Calculations on a substitutional Ir atom in Si (charge-state-specific ground-state geometry) with HSE06 yield a lowest principal value of the elastic dipole (positive if it expands the crystal) (charge 0) of -4.3 eV, a middle principal value of the elastic dipole (positive if it expands the crystal) (charge 0) of -4.3 eV and a highest principal value of the elastic dipole (positive if it expands the crystal) (charge 0) of 3.2 eV.
With DD-r²SCAN, we obtain for As on C's site next to a vacancy of C in C (space group Fd-3m) (in its lowest form at each charge) a lowest principal value of the elastic dipole (positive if it expands the crystal) (charge +1, Fermi level at the valence band top) of -15.2 eV, a middle principal value of the elastic dipole (positive if it expands the crystal) (charge +1, Fermi level at the valence band top) of 31.0 eV and a highest principal value of the elastic dipole (positive if it expands the crystal) (charge +1, Fermi level at the valence band top) of 31.0 eV.
Calculations on a Ni substitutional on Zn in ZnO (charge-state-specific ground-state geometry) with HSE06 (remark: not checked against measurements) yield a lowest principal value of the elastic dipole (positive if it expands the crystal) (charge +1, Fermi level at the valence band top) of -0.5 eV, a middle principal value of the elastic dipole (positive if it expands the crystal) (charge +1, Fermi level at the valence band top) of 0.6 eV and a highest principal value of the elastic dipole (positive if it expands the crystal) (charge +1, Fermi level at the valence band top) of 0.6 eV.
With r2SCAN, we obtain for a F substitutional on C in 3C-SiC (charge-state-specific ground-state geometry) (remark: not checked against measurements) a lowest principal value of the elastic dipole (positive if it expands the crystal) (charge +2, Fermi level at the valence band top) of 7.5 eV, a middle principal value of the elastic dipole (positive if it expands the crystal) (charge +2, Fermi level at the valence band top) of 7.8 eV and a highest principal value of the elastic dipole (positive if it expands the crystal) (charge +2, Fermi level at the valence band top) of 7.8 eV.
With r2SCAN, we obtain for C on O's site in rutile SnO2 (space group P42/mnm) (in its lowest form at each charge) (remark: not checked against measurements) a lowest principal value of the elastic dipole (positive if it expands the crystal) (charge +2, Fermi level at the valence band top) of 0.7 eV, a middle principal value of the elastic dipole (positive if it expands the crystal) (charge +2, Fermi level at the valence band top) of 7.2 eV and a highest principal value of the elastic dipole (positive if it expands the crystal) (charge +2, Fermi level at the valence band top) of 20.4 eV.
With HSE06, we obtain for Ta on Al's site in α-Al2O3 (space group R-3c) (in its lowest form at each charge) (remark: not checked against measurements) a lowest principal value of the elastic dipole (positive if it expands the crystal) (charge +2, Fermi level at the valence band top) of 10.4 eV, a middle principal value of the elastic dipole (positive if it expands the crystal) (charge +2, Fermi level at the valence band top) of 10.4 eV and a highest principal value of the elastic dipole (positive if it expands the crystal) (charge +2, Fermi level at the valence band top) of 25.8 eV.
With r2SCAN, we obtain for the Br interstitial in ferroelectric orthorhombic HfO2 (in the lowest-lying minimum on its diffusion path) (remark: a rival form or path lies close; not checked against measurements) a lowest principal value of the elastic dipole (positive if it expands the crystal) (charge +1, Fermi level at the valence band top) of 15.9 eV, a middle principal value of the elastic dipole (positive if it expands the crystal) (charge +1, Fermi level at the valence band top) of 30.5 eV and a highest principal value of the elastic dipole (positive if it expands the crystal) (charge +1, Fermi level at the valence band top) of 33.8 eV.
With HSE06, we obtain for an Au substitutional on Si in β-Si3N4 (space group P6_3/m, hexagonal) (charge-state-specific ground-state geometry) (remark: the supercell may bias an open shell's anisotropy; not checked against measurements) a lowest principal value of the elastic dipole (positive if it expands the crystal) (charge -2, Fermi level at the valence band top) of 14.4 eV, a middle principal value of the elastic dipole (positive if it expands the crystal) (charge -2, Fermi level at the valence band top) of 27.0 eV and a highest principal value of the elastic dipole (positive if it expands the crystal) (charge -2, Fermi level at the valence band top) of 30.1 eV.
Calculations on the Na interstitial in bixbyite In2O3 (space group Ia-3, cubic) (in the lowest-lying minimum on its diffusion path) with HSE06 (remark: a rival form or path lies close; not checked against measurements) yield a lowest principal value of the elastic dipole (positive if it expands the crystal) (charge +1, Fermi level at the valence band top) of 8.4 eV, a middle principal value of the elastic dipole (positive if it expands the crystal) (charge +1, Fermi level at the valence band top) of 8.4 eV and a highest principal value of the elastic dipole (positive if it expands the crystal) (charge +1, Fermi level at the valence band top) of 8.7 eV.
Calculations on a vanadium substitutional on Co in ε-CoSi with RPBE (remark: not checked against measurements) yield a lowest principal value of the elastic dipole (positive if it expands the crystal) of 8.0 eV, a middle principal value of the elastic dipole (positive if it expands the crystal) of 8.0 eV and a highest principal value of the elastic dipole (positive if it expands the crystal) of 10.4 eV.
Calculations on an Al substitutional on Y in cubic Y2O3 (charge-state-specific ground-state geometry) with HSE06 (remark: the supercell may bias an open shell's anisotropy; unreliable, as a carrier is only weakly bound; not checked against measurements) yield a lowest principal value of the elastic dipole (positive if it expands the crystal) (charge -1, Fermi level at the valence band top) of -12.0 eV, a middle principal value of the elastic dipole (positive if it expands the crystal) (charge -1, Fermi level at the valence band top) of -8.9 eV and a highest principal value of the elastic dipole (positive if it expands the crystal) (charge -1, Fermi level at the valence band top) of -6.0 eV.
Calculations on interstitial H in HfSiO4 (space group I41/amd) (in its lowest form at each charge) with r2SCAN (remark: not checked against measurements) yield a lowest principal value of the elastic dipole (positive if it expands the crystal) (charge -1, Fermi level at the valence band top) of -2.7 eV, a middle principal value of the elastic dipole (positive if it expands the crystal) (charge -1, Fermi level at the valence band top) of 4.4 eV and a highest principal value of the elastic dipole (positive if it expands the crystal) (charge -1, Fermi level at the valence band top) of 13.6 eV.
Calculations on F on O's site in alpha-quartz GeO2 (space group P3121) (in its lowest form at each charge) with r2SCAN (remark: not checked against measurements) yield a lowest principal value of the elastic dipole (positive if it expands the crystal) (charge -1, Fermi level at the valence band top) of -4.6 eV, a middle principal value of the elastic dipole (positive if it expands the crystal) (charge -1, Fermi level at the valence band top) of 0.5 eV and a highest principal value of the elastic dipole (positive if it expands the crystal) (charge -1, Fermi level at the valence band top) of 3.1 eV.
With HSE06, we obtain for a Ru substitutional on Zr in monoclinic ZrO2 (space group P2_1/c, monoclinic) (charge-state-specific ground-state geometry) (remark: the supercell may bias an open shell's anisotropy; not checked against measurements) a lowest principal value of the elastic dipole (positive if it expands the crystal) (charge 0) of -10.5 eV, a middle principal value of the elastic dipole (positive if it expands the crystal) (charge 0) of -3.0 eV and a highest principal value of the elastic dipole (positive if it expands the crystal) (charge 0) of 1.3 eV.
Calculations on an Al-on-As antisite defect in AlAs (charge-state-specific ground-state geometry) with DD-r²SCAN (remark: not checked against measurements) yield a lowest principal value of the elastic dipole (positive if it expands the crystal) (charge -1, Fermi level at the valence band top) of 0.5 eV, a middle principal value of the elastic dipole (positive if it expands the crystal) (charge -1, Fermi level at the valence band top) of 7.1 eV and a highest principal value of the elastic dipole (positive if it expands the crystal) (charge -1, Fermi level at the valence band top) of 8.3 eV.
Calculations on a Nb substitutional on Co in CaF2-type CoSi2 with RPBE (remark: not checked against measurements) yield a lowest principal value of the elastic dipole (positive if it expands the crystal) of 3.7 eV, a middle principal value of the elastic dipole (positive if it expands the crystal) of 19.3 eV and a highest principal value of the elastic dipole (positive if it expands the crystal) of 19.3 eV.
Calculations on Zr on Al's site in L12 Al3Sc (space group Pm-3m) with r2SCAN (remark: not checked against measurements) yield a lowest principal value of the elastic dipole (positive if it expands the crystal) of 7.0 eV, a middle principal value of the elastic dipole (positive if it expands the crystal) of 7.0 eV and a highest principal value of the elastic dipole (positive if it expands the crystal) of 10.0 eV.
With DD-r²SCAN, we obtain for the complex formed by the Zn vacancy and a Sn substitutional on In in monoclinic InGaZnO4 (space group P2/m, monoclinic) (cation-ordered cell, minimum-energy defect configuration for every charge state) (remark: not checked against measurements) a lowest principal value of the elastic dipole (positive if it expands the crystal) (charge -1, Fermi level at the valence band top) of -6.1 eV, a middle principal value of the elastic dipole (positive if it expands the crystal) (charge -1, Fermi level at the valence band top) of -2.0 eV and a highest principal value of the elastic dipole (positive if it expands the crystal) (charge -1, Fermi level at the valence band top) of -1.3 eV.
Calculations on the complex formed by an O substitutional on N and an O substitutional on N in AlN (charge-state-specific ground-state geometry) with HSE06 (remark: the pair may not be bound; not checked against measurements) yield a lowest principal value of the elastic dipole (positive if it expands the crystal) (charge +2, Fermi level at the valence band top) of -7.9 eV, a middle principal value of the elastic dipole (positive if it expands the crystal) (charge +2, Fermi level at the valence band top) of -7.3 eV and a highest principal value of the elastic dipole (positive if it expands the crystal) (charge +2, Fermi level at the valence band top) of 9.0 eV.
With HSE06, we obtain for the vanadium interstitial in quartz (SiO2) (space group P3_221, trigonal) (in the lowest-lying minimum on its diffusion path) (remark: the supercell may bias an open shell's anisotropy; not checked against measurements) a lowest principal value of the elastic dipole (positive if it expands the crystal) (charge +2, Fermi level at the valence band top) of -2.2 eV, a middle principal value of the elastic dipole (positive if it expands the crystal) (charge +2, Fermi level at the valence band top) of -0.2 eV and a highest principal value of the elastic dipole (positive if it expands the crystal) (charge +2, Fermi level at the valence band top) of 4.5 eV.
Calculations on F on O's site next to a vacancy of Mg in MgO (space group Fm-3m) (in its lowest form at each charge) with HSEsol (remark: the supercell may bias an open shell's anisotropy; not checked against measurements) yield a lowest principal value of the elastic dipole (positive if it expands the crystal) (charge +1, Fermi level at the valence band top) of 0.9 eV, a middle principal value of the elastic dipole (positive if it expands the crystal) (charge +1, Fermi level at the valence band top) of 2.7 eV and a highest principal value of the elastic dipole (positive if it expands the crystal) (charge +1, Fermi level at the valence band top) of 3.0 eV.
With HSE06, we obtain for a Sb substitutional on Ga in GaN (charge-state-specific ground-state geometry) (remark: not checked against measurements) a lowest principal value of the elastic dipole (positive if it expands the crystal) (charge +1, Fermi level at the valence band top) of 11.9 eV, a middle principal value of the elastic dipole (positive if it expands the crystal) (charge +1, Fermi level at the valence band top) of 12.9 eV and a highest principal value of the elastic dipole (positive if it expands the crystal) (charge +1, Fermi level at the valence band top) of 12.9 eV.
Calculations on a Zn substitutional on Ga in β-Ga2O3 (space group C2/m, monoclinic) (charge-state-specific ground-state geometry) with DD-r²SCAN (remark: the supercell may bias an open shell's anisotropy; not checked against measurements) yield a lowest principal value of the elastic dipole (positive if it expands the crystal) (charge +1, Fermi level at the valence band top) of 3.8 eV, a middle principal value of the elastic dipole (positive if it expands the crystal) (charge +1, Fermi level at the valence band top) of 5.5 eV and a highest principal value of the elastic dipole (positive if it expands the crystal) (charge +1, Fermi level at the valence band top) of 10.9 eV.
With DD-r²SCAN, we obtain for the F interstitial in zinc-blende SiGe (chemically ordered alloy, most stable configuration at every charge state) (remark: not checked against measurements) a lowest principal value of the elastic dipole (positive if it expands the crystal) (charge -1, Fermi level at the valence band top) of 1.6 eV, a middle principal value of the elastic dipole (positive if it expands the crystal) (charge -1, Fermi level at the valence band top) of 4.3 eV and a highest principal value of the elastic dipole (positive if it expands the crystal) (charge -1, Fermi level at the valence band top) of 4.3 eV.